Crystal	Symmetry	System	Method	Remark	Result	observed
Nb<sub>2</sub>ZrC<sub>3</sub>	P-3m1, trigonal	cell parameters taken from TaNb<sub>2</sub>C<sub>3</sub>	GGA-PBEsol	-	DOS near E<sub>F</sub> (about ±0.2 eV) 0.303 states/eV per atom; direction-averaged Drude plasma frequency 5.793 eV; Drude plasma frequency for light polarized in the basal plane 5.827 eV; intraband plasma frequency ω<sub>p</sub> (E ∥ c) 5.724 eV; bulk resistivity × MFP, directional mean 10.43 10⁻¹⁶ Ω m²; in-plane ρ<sub>0</sub> × λ (⊥ c) 10.35 10⁻¹⁶ Ω m²	-
PtCu<sub>2</sub>Ni	F-43m, cubic	-	r²SCAN	-	DOS near E<sub>F</sub> (about ±0.2 eV) 0.791 states/eV per atom; avg. Fermi velocity v<sub>F</sub> 2.722 10⁵ m/s; spin polarisation in the vicinity of the Fermi level -60.02 %; max. atomic spin moment m<sub>s</sub> 0.644 μ_B; direction-averaged Drude plasma frequency 5.057 eV; bulk resistivity × MFP, directional mean 10.13 10⁻¹⁶ Ω m²	-
B1 titanium carbide	-	(001) biaxial strain, ε = -1.6%	optB88-vdW	-	DOS near E<sub>F</sub> (about ±0.2 eV) 0.143 states/eV per atom; direction-averaged Drude plasma frequency 3.614 eV; Drude plasma frequency for light polarized in the basal plane 3.628 eV; intraband plasma frequency ω<sub>p</sub> (E ∥ c) 3.586 eV; bulk resistivity × MFP, directional mean 23.40 10⁻¹⁶ Ω m²; in-plane ρ<sub>0</sub> × λ (⊥ c) 23.47 10⁻¹⁶ Ω m²	-
Mo<sub>3</sub>Ta	P4/mmm, tetragonal	cell parameters taken from WMo<sub>3</sub>	revPBE	doubtful	DOS near E<sub>F</sub> (about ±0.2 eV) 0.508 states/eV per atom	-
PtBi (platinum monobismuthide)	P6<sub>3</sub>/mmc, hexagonal	cell parameters taken from PtSn	LDA	-	DOS near E<sub>F</sub> (about ±0.2 eV) 0.421 states/eV per atom	-
L12 Pt3Cu	Pm-3m	-	GGA-PBEsol	doubtful	DOS near E<sub>F</sub> (about ±0.2 eV) 0.801 states/eV per atom	-
VMoC	P3m1, trigonal	-	optB86b-vdW	-	DOS near E<sub>F</sub> (about ±0.2 eV) 0.493 states/eV per atom; avg. Fermi velocity v<sub>F</sub> 4.583 10⁵ m/s	-
Os<sub>2</sub>LaSi<sub>2</sub>	I4/mmm, tetragonal	-	LDA	-	DOS near E<sub>F</sub> (about ±0.2 eV) 0.486 states/eV per atom	-
L12 Cu<sub>3</sub>Pt	-	external pressure of 1.5 GPa	GGA-PBE	doubtful	DOS near E<sub>F</sub> (about ±0.2 eV) 0.443 states/eV per atom; avg. Fermi velocity v<sub>F</sub> 5.332 10⁵ m/s	-
RuAl	P63/mmc	on the lattice of AgAl	GGA-PBEsol	-	DOS near E<sub>F</sub> (about ±0.2 eV) 1.188 states/eV per atom; avg. Fermi velocity v<sub>F</sub> 3.178 10⁵ m/s	-
TiN (titanium nitride)	-	external pressure of 7.5 GPa	GGA-PBEsol	-	DOS near E<sub>F</sub> (about ±0.2 eV) 0.390 states/eV per atom; avg. Fermi velocity v<sub>F</sub> 7.504 10⁵ m/s; G<sub>Hill</sub> 218.0 GPa; E<sub>Hill</sub> 536.9 GPa; elastic modulus C<sub>11</sub> 724.5 GPa; elastic modulus C<sub>12</sub> 138.1 GPa	TiN (Fm-3m) at ambient pressure: Young's modulus = 450 GPa (298 K); TiN (cubic, Fm-3m) at ambient pressure: shear modulus = 192 GPa, C11 = 625 GPa, C12 = 165 GPa
Pb (lead)	Fm-3m, cubic	external pressure of 1 GPa	LDA	-	DOS near E<sub>F</sub> (about ±0.2 eV) 0.486 states/eV per atom; avg. Fermi velocity v<sub>F</sub> 14.38 10⁵ m/s	-